First-principles data

At the CCSD(T)//ωB97X-D3(BJ) level, gaseous CaI (name: calcium monoiodide) (remark: not checked against measurements) shows a vertical ionisation energy (VIE) of 5.99 eV, an adiabatic IP of 6.02 eV and an adiabatic EA of 1.44 eV.

At the B2GP-PLYP-D3(BJ)//ωB97X-D3(BJ) level, gaseous Ge(OEt)3 (name: triethoxogermanium) (remark: not checked against measurements) shows a vertical ionisation energy (VIE) of 7.91 eV, an adiabatic IP of 6.64 eV, a vertical electron affinity (VEA) of 1.52 eV, an adiabatic EA of 2.55 eV and a VDE of the anion of 3.39 eV.

According to r2SCAN-D4//ωB97X-D3(BJ), gaseous GaCl(NMe2) (name: chloro(dimethylamido)gallium) (remark: not checked against measurements) has a vertical ionisation energy (VIE) of 8.25 eV, an adiabatic IP of 7.33 eV, a vertical electron affinity (VEA) of 1.63 eV, an adiabatic EA of 2.27 eV and a VDE of the anion of 2.79 eV.

According to CCSD(T)//ωB97X-D3(BJ), gaseous AlMe2(SMe) (name: (methanethiolato)dimethylaluminium) (remark: not checked against measurements) has a vertical ionisation energy (VIE) of 9.11 eV, an adiabatic IP of 8.67 eV, an adiabatic EA of 0.19 eV and a VDE of the anion of 1.04 eV.

At the B2GP-PLYP-D3(BJ)//ωB97X-D3(BJ) level, gaseous RuI4 (name: ruthenium tetraiodide) (remark: not checked against measurements) shows a vertical ionisation energy (VIE) of 7.95 eV and an adiabatic IP of 7.98 eV.

According to B2GP-PLYP-D3(BJ)//ωB97X-D3(BJ), gaseous VCl3(SMe) (name: trichloro(methanethiolato)vanadium) (remark: not checked against measurements) has a vertical ionisation energy (VIE) of 7.87 eV, an adiabatic IP of 7.88 eV, a vertical electron affinity (VEA) of 2.53 eV and an adiabatic EA of 3.02 eV.

According to PBE0-D3(BJ)//ωB97X-D3(BJ), gaseous InMe3(NCMe) (name: (acetonitrile)trimethylindium) (remark: not checked against measurements) has a vertical ionisation energy (VIE) of 7.97 eV, an adiabatic IP of 7.04 eV, an adiabatic EA of 0.22 eV and a VDE of the anion of 1.78 eV.

According to PBE0-D3(BJ)//ωB97X-D3(BJ), gaseous NbCl5(AsH3) (name: (arsine)pentachloroniobium) (remark: not checked against measurements) has a vertical ionisation energy (VIE) of 10.04 eV, a vertical electron affinity (VEA) of 2.62 eV, an adiabatic EA of 2.99 eV and a VDE of the anion of 3.24 eV.

At the CCSD(T)//ωB97X-D3(BJ) level, gaseous GeH2(NCMe) (name: (acetonitrile)dihydridogermanium) (remark: not checked against measurements) shows a vertical ionisation energy (VIE) of 7.79 eV, an adiabatic IP of 7.15 eV, an adiabatic electron affinity (AEA) with the anion as a loose complex of fragments of 0.90 eV and a VDE (anion optimizes to a loose complex of fragments) of 1.53 eV.

At the PBE0-D3(BJ)//ωB97X-D3(BJ) level, gaseous InMe3(OMe2) (name: (dimethyl ether)trimethylindium) (remark: not checked against measurements) shows a vertical ionisation energy (VIE) of 8.27 eV and an adiabatic IP of 7.30 eV.

According to CCSD(T)//ωB97X-D3(BJ), gaseous CF3CN (name: trifluoroacetonitrile) has a vertical ionisation energy (VIE) of 14.34 eV, an adiabatic IP of 13.78 eV and an adiabatic EA of 0.01 eV.

At the PBE0-D3(BJ)//ωB97X-D3(BJ) level, gaseous ZnMe(dmae) (name: (2-dimethylaminoethoxo)(methyl)zinc) (remark: not checked against measurements) shows a vertical ionisation energy (VIE) of 8.45 eV and an adiabatic ionization energy (rearranged cation) of 7.46 eV.

According to B2GP-PLYP-D3(BJ)//ωB97X-D3(BJ), gaseous tBuCOOH (name: pivalic acid) has a vertical ionisation energy (VIE) of 10.39 eV and an adiabatic IP of 9.95 eV.

According to r2SCAN-D4//ωB97X-D3(BJ), gaseous IrMeCl2 (name: dichloro(methyl)iridium) (remark: not checked against measurements) has a vertical ionisation energy (VIE) of 9.13 eV, a vertical electron affinity (VEA) of 2.35 eV, an adiabatic EA of 2.52 eV and a VDE of the anion of 2.66 eV.

At the CCSD(T)//ωB97X-D3(BJ) level, gaseous TiCl(NH2)3 (name: triamidochlorotitanium) (remark: not checked against measurements) shows a vertical ionisation energy (VIE) of 9.70 eV, an adiabatic IP of 8.69 eV, a vertical electron affinity (VEA) of -0.14 eV, an adiabatic EA of 0.74 eV and a VDE of the anion of 1.33 eV.

At the PBE0-D3(BJ)//ωB97X-D3(BJ) level, gaseous SiF3(dmae) (name: (2-dimethylaminoethoxy)trifluorosilane) (remark: not checked against measurements) shows a vertical ionisation energy (VIE) of 10.25 eV and an adiabatic ionization energy (rearranged cation) of 7.87 eV.